DFT results

r²SCAN, against HSE06's band edges predicts that Fe incorporated on the Al sublattice in w-AlN has a donor depth below E_c of 4.61 eV, a defect acceptor level above the valence band edge of 3.75 eV and a depth of the deepest CTL from the closest band edge of 1.85 eV.
HSE06 gives rhombohedral ordered ZnSe0.25S0.75 in R3m, No. 160 a computed smallest valence-to-conduction band separation at the same k-point of 2.77 eV and a computed SOC-corrected band gap of 2.64 eV.